First-principles data

cluster of 5 Co atoms on a WS2 monolayer, adsorption only, no surface reaction by PBEsol (remark: the same calculation in r2SCAN+rVV10 missed its lab check; the flat form isn't level) → energy of the heaped or upright form less the flat-lying form -1.48 eV
cluster of 6 Al atoms on a MoS2 monolayer, adsorption only, no surface reaction by r²SCAN+rVV10 (remark: this method missed its lab check; a larger cell may hold a lower, longer shape) → energy of the heaped or upright form less the flat-lying form -0.60 eV
a 5-atom In cluster on hydroxylated α-Al2O3(0001), with 15.3 bridging OH per nm², unreacted with the surface by PBEsol (remark: the same calculation in r2SCAN+rVV10 missed its lab check; the flat form isn't level) → energy of the heaped or upright form less the flat-lying form -0.23 eV
3-atom Au nucleus on a W(110) substrate, adsorption only, no surface reaction by PBEsol (remark: the same calculation in r2SCAN+rVV10 missed its lab check) → energy of the heaped or upright form less the flat-lying form 1.21 eV
Al cluster (n = 4) deposited on α-cristobalite SiO2(101) with 4.9 Q³ (single) silanols per nm², adsorption only, no surface reaction by r²SCAN+rVV10 (remark: this method missed its lab check; may include a change of the surface itself; rests on an intact structure that is metastable against reacting with the surface; the flat form isn't level) → energy of the heaped or upright form less the flat-lying form -0.09 eV
Co_5 cluster on graphene, adsorption only, no surface reaction by PBEsol (remark: the same calculation in r2SCAN+rVV10 missed its lab check) → energy of the heaped or upright form less the flat-lying form -0.85 eV
a 5-atom Al cluster on Si(111), with one CH3 on each top Si atom, unreacted with the surface by PBEsol (remark: the same calculation in r2SCAN+rVV10 missed its lab check; may include a change of the surface itself) → energy of the heaped or upright form less the flat-lying form -0.06 eV
Ni_6 on clean β-Si3N4(0001), adsorption only, no surface reaction by HSE06+D3(BJ)//r²SCAN+rVV10 (remark: the same calculation in r2SCAN+rVV10 missed its lab check; the program warned about an electronic state; the surface is metastable, as it has a lower form) → energy of the heaped or upright form less the flat-lying form 0.84 eV
Al_3 on clean TiN(100), adsorption only, no surface reaction by PBEsol (remark: the same calculation in r2SCAN+rVV10 missed its lab check) → energy of the heaped or upright form less the flat-lying form 1.05 eV
a 5-atom Rh cluster on Ru(0001), unreacted with the surface by RPBE (remark: the same calculation in r2SCAN+rVV10 missed its lab check) → energy of the heaped or upright form less the flat-lying form 1.28 eV
a 6-atom Ag cluster on monolayer WSe2, unreacted with the surface by r²SCAN+rVV10 (remark: this method missed its lab check; the flat form isn't level) → energy of the heaped or upright form less the flat-lying form -0.23 eV
a 4-atom Rh cluster on θ-TaN(0001), with a full layer of NH in the places of the next N, unreacted with the surface by PBEsol (remark: the same calculation in r2SCAN+rVV10 missed its lab check; a lower flat form between the capping groups may have been missed; rests on an intact structure that is metastable against reacting with the surface; an idealized termination) → energy of the heaped or upright form less the flat-lying form -1.74 eV
adsorbed molybdenum cluster of 3 atoms on clean monoclinic HfO2(-111), adsorption only, no surface reaction by r²SCAN+rVV10 (remark: this method missed its lab check; a much lower form may have been missed; the flat form isn't level) → energy of the heaped or upright form less the flat-lying form 1.45 eV